We ran HSE06 ΔSCF on r²SCAN+rVV10 geometries on a surface Hf atom (bonded to 6 O, and to O of the adsorbate; 3.0 Å below the adsorbate-free surface's top heavy atom) beside the adsorbed product of the step O-H* + MoO2Cl2 → O-MoO2Cl* + HCl on amorphous HfO2 with 6.7 OH per nm² (coverage 0.84 per nm²) (remark: its lab check passed, but had no case like this; one small patch, and a learned potential made the glass; the product may have lower forms; less sure for a transition metal in a compound) and found that its core-level Hf 4f7/2 binding-energy shift (relative to the substrate's own line) is 0.52 eV.